{"compound": "amorphous SiO2 with 1.4 free OH per nm²", "system": "etch step (*O)3SiF + H2O(g) → (*O)2SiF(OH) + *OH (H2O breaking the Si-O back bond), at the Si that starts bonded to F at 1.58, O at 1.63, O at 1.63 and O at 1.65 Å, whose 1.65 Å bond breaks, 1.45 nm² cell", "method": "r2SCAN+rVV10", "remark": "this method missed its lab check on barriers; a higher saddle may lie on the way; one patch of a glass that a learned potential made; one site of one small amorphous model; the barrier may be largely the molecule's release from another site; the surface is metastable, as it has a lower form", "E_a (from the adsorbed state) [eV]": 1.36, "E_TS (relative to separated reactants) [eV]": 0.41, "reverse barrier [eV]": 2.29}
{"compound": "H-terminated Ge(110) except at the reaction site", "system": "reaction Si(SiH3)4(g) → Si(SiH3)3* + SiH3* (dissociative adsorption) at two bonded surface atoms (bare Ge and bare Ge), 1.36 nm² cell", "method": "r2SCAN+rVV10", "remark": "this method missed its lab check on barriers", "E_a from the adsorbed state [eV]": 0.94, "TS energy vs. separated reactants [eV]": 0.38, "reverse barrier [eV]": 2.19, "overall energy barrier (largest rise from any state to a later one) [eV]": 0.94}